DFT results

r2SCAN molecular dynamics run on hydrogen-terminated silicon (100)-(2×1) with singly capped dimer atoms and 3.4 × 10¹⁴ cm⁻² of bromine in place of hydrogen, recoil ejection of SiBr from the surface, SiBr with 3 Si-Si bonds to the surface given 19.03 eV of translational energy straight out along the normal, its Si starting 2.07 Å under the highest atom, single run in a 1.18 nm² cell at 0 K finished: outward normal displacement Δz of SiBr at 72.38 fs = 3.53 Å, outward normal displacement Δz of SiBr at 84.34 fs = 4.02 Å, outward normal displacement Δz of SiBr at 96.88 fs = 4.51 Å, outward normal displacement Δz of SiBr at 109.93 fs = 5.01 Å, outward normal displacement Δz of SiBr at 123.13 fs = 5.51 Å